Relaxed structures from a DFT study of the gas-phase protolysis Ir(OH)2F4 + H2O → Ir(OH)3F3 + HF

They can include metastable forms and fragments. Learned potentials proposed many of the starting structures.

A free molecule (4 F, 2 H, 1 Ir and 2 O atoms, quartet), relaxed in ωB97X-D3(BJ):
9
pbc="F F F"
Ir 0.266 0.103 0.082
F 1.449 1.548 0.074
F -0.083 0.458 -1.714
F 1.684 -1.013 -0.395
F 0.614 -0.114 1.881
O -0.81 -1.429 0.038
H -0.268 -2.204 -0.193
O -1.202 1.154 0.509
H -1.651 1.498 -0.283

A free molecule (3 F, 3 H, 1 Ir and 3 O atoms, quartet), relaxed in ωB97X-D3(BJ):
10
pbc="F F F"
Ir -0.079 -0.138 0.108
F -1.243 0.137 1.566
F 0.864 -1.412 1.129
F -1.215 -1.508 -0.514
O -1.044 1.201 -0.769
H -1.722 1.548 -0.16
O 1.163 1.112 0.732
H 1.818 0.652 1.287
O 0.947 -0.451 -1.422
H 0.511 -1.14 -1.956

A free molecule (3 F, 3 H, 1 Ir and 3 O atoms, doublet), relaxed in ωB97X-D3(BJ):
10
pbc="F F F"
Ir 0.006 -0.166 0.027
F -0.775 0.18 1.76
F 0.476 -1.87 0.599
F -1.451 -1.145 -0.711
O -0.854 1.368 -0.478
H -1.382 1.678 0.283
O 1.564 0.506 0.728
H 1.436 0.619 1.691
O 0.812 -0.358 -1.661
H 0.168 -0.813 -2.238

The products' complex (4 F, 4 H, 1 Ir and 3 O atoms, quartet), relaxed in ωB97X-D3(BJ):
12
pbc="F F F"
Ir -0.521 -0.017 -0.182
F 0.546 -1.36 0.7
F -1.523 0.179 1.403
F -1.666 -1.42 -0.709
F 2.592 -0.219 1.568
O -1.623 1.285 -0.925
H -2.251 1.583 -0.241
O 0.728 1.259 0.327
H 1.516 0.88 0.793
O 0.359 -0.285 -1.81
H 1.954 -0.903 1.381
H -0.11 -0.983 -2.304

The reactants' complex (4 F, 4 H, 1 Ir and 3 O atoms, quartet), relaxed in ωB97X-D3(BJ):
12
pbc="F F F"
Ir 0.474 -0.007 -0.77
F 1.157 1.265 0.445
F 0.597 1.235 -2.138
F 2.226 -0.575 -1.131
F 0.436 -1.192 0.699
O -0.111 -1.335 -1.942
H 0.658 -1.794 -2.325
O -1.235 0.501 -0.378
H -1.418 0.492 0.637
O -1.305 0.462 2.178
H -0.696 -0.287 2.287
H -0.783 1.236 2.439

The products' complex (4 F, 4 H, 1 Ir and 3 O atoms, quartet), relaxed in ωB97X-D3(BJ):
12
pbc="F F F"
Ir -0.18 -0.589 -0.06
F 0.499 2.788 -0.187
F 0.083 -0.085 -1.838
F 0.865 -2.125 -0.365
F -0.194 -1.052 1.761
O -1.666 -1.659 -0.429
H -1.399 -2.577 -0.617
O -1.309 0.842 0.215
H -0.887 1.72 0.039
O 1.388 0.443 0.323
H 1.708 0.248 1.219
H 1.091 2.045 -0.062
